Formula, Space group, Theory, Result
Mn2CoB2, P4/mbm, r²SCAN, plasma frequency 3.19 eV; rms Fermi velocity 3.20 ×10⁵ m/s; resistivity times mean free path 17.2 ×10⁻¹⁶ Ω m²; lowest plasma frequency 3.14 eV; highest plasma frequency 3.21 eV; resistivity times mean free path along best axis 16.9 ×10⁻¹⁶ Ω m²
NiRuAl2, "P4/mmm, No. 123", r²SCAN, plasma frequency 4.86 eV; rms Fermi velocity 7.89 ×10⁵ m/s; resistivity times mean free path 17.3 ×10⁻¹⁶ Ω m²